Computed values

| formula | space group | system | theory | remark | uniaxial stress (+ tensile, − compressive) [GPa] |
|---|---|---|---|---|---|
| YLuO3 | R3c | +1.5% uniaxial strain along [11-20], other dimensions held | DFT (PBEsol) | - | 4.127 |
| monoclinic Cu2WS2Se2 | No. 3 | +1.5% strain applied along the [010] axis | rev-vdW-DF2 | doubtful | 1.410 |
| orthorhombic LaYAl2O6 | No. 44 | [001] axis strained by -4.5%, remaining dimensions unchanged | DFT (PBEsol) | - | -20.66 |
| tetragonal Pb2SSe | No. 129 | [001] axis strained by -2.4%, remaining dimensions unchanged | DFT (PBEsol) | - | -4.026 |
| C15 ZrZn2 | No. 227 | -3% strain applied along the [001] axis | DFT (PBEsol) | doubtful | -5.081 |
| FeSi-type CoSi | - | -3% strain applied along the [110] axis | DFT (PBEsol) | doubtful | -10.75 |
| Co4AgCu3 | I4/mmm | +1.6% uniaxial strain along [001] | DFT (PBE) | doubtful | 2.179 |
| orthorhombic ZrSi3O8 | No. 42 | [001] axis strained by -3%, remaining dimensions unchanged | DFT (PBE) | - | -3.550 |